Computed values

Compound; Symmetry; System; Functional; Remark; Result
alpha-quartz SiO2; -; Li–Al complex (Li_i–Al_Si), charge -1, spin 1/2, about C1 symmetry, nucleus: Li with 4 O at 1.83 to 1.96 Å, 1 Al at 2.56 Å and 1 Si at 2.62 Å, part of the defect, 3.45 Å from the atom with the most spin; DFT-HSE06; this charge is never the stable one; "⁷Li Fermi contact coupling A_iso 11.0 MHz; anisotropic ⁷Li hyperfine constant b (A∥ = a + 2b) 1.59 MHz; ⁷Li quadrupole coupling constant (QCC) 0.07 MHz; N↑ − N↓ in the atom's Voronoi cell 0.015 electrons; s-projected spin magnetization within the atom's PAW sphere 0.001 electrons; integrated p spin density inside the atomic PAW sphere 0.002 electrons"
perovskite-type GdScO3; -; (111) film at +2% biaxial strain, space group P21/c, pseudocubic axes a ≤ b ≤ c; r2SCAN+rVV10; not checked against measurements; "length of lattice vector a 3.944 Å; lattice parameter b 3.944 Å; cell parameter along the c axis 4.024 Å; volume per f.u. 62.52 Å^3; average inter-octahedral bond angle at the shared anions 141.1 °; maximum absolute deviation of the lattice angles α, β, γ from 90° 2.5 °"
rutile SnO2; P42/mnm; Tc on Sn's site, charge +1, spin 1, about C2h symmetry, nucleus: O with 3 Sn at 2.05 to 2.08 Å, 3.79 Å from the atom with the most spin, mean of 4 alike; r2SCAN on HSE06 geometries; in a test radical the isotropic part was over 25% off the all-electron value; "¹⁷O Fermi contact term -4.97 MHz; anisotropic ¹⁷O hyperfine coupling constant b (A∥ = a + 2b) -0.67 MHz"
protolytic elimination of HBr from TiBr3I + HI to form TiBr2I2 in the gas phase; -; -; CCSD(T)//ωB97X-D3(BJ); the same calculation in ωB97M-V missed its lab check on transition metals' reaction enthalpies; heat of reaction ΔH at 298 K 6.4 kJ mol⁻¹